Computed values

## 2H-WS2 (space group P63/mmc), Cl on S's site next to Mo on W's site, 2H polytype, at the measured lattice, charge +1
r2SCAN results
remark: such values missed their lab check, which had only other elements
initial-state S 2p core-level binding energy shift relative to the pristine crystal, averaged over 2 atoms at 2.5 Å from the defect center (lower value of 2 inequivalent site types at that distance): 0.46 eV
S 2p BE(defective) − BE(pristine), initial state only, single atom, higher-valued of 2 kinds of site at 2.5 Å from the defect centre: 0.51 eV
W 4f core-electron binding energy shift ΔCEBE referenced to defect-free bulk (initial-state model, mean of 2 atoms at a distance of 2.6 Å from the defect centre): 0.72 eV
W 4f core-electron binding energy shift ΔCEBE referenced to defect-free bulk (initial-state model, mean of 2 atoms at a distance of 3.4 Å from the defect centre): 0.45 eV
S 2p core-electron binding energy shift ΔCEBE referenced to defect-free bulk (initial-state model, mean of 3 atoms at a distance of 3.4 Å from the defect centre): 0.47 eV
W 4f core-electron binding energy shift ΔCEBE referenced to defect-free bulk (initial-state model, mean of 2 atoms at a distance of 4.0 Å from the defect centre): 0.41 eV